Simulation summary

Calculations on YMoB4 in Pbam, No. 55 with r²SCAN shifted to the HSE06 gap yield a na(589 nm) of 3.73, a nb(589 nm) of 4.06 and an index of refraction for c-polarized light (589 nm) of 3.83.